First-principles data

A (10-10) slab of CaY2Cu6 in P6/mmm (film thickness 18.8 Å) was studied in DFT (PBEsol), where its surface energy γ equals 1.45 J m⁻². Within WC, a (111) slab of Sc3Ga in Pm-3m (film thickness 10.0 Å) (remark: doubtful: it includes the strain energy of another functional's geometry) is found to have a surface energy γ of 1.42 J m⁻².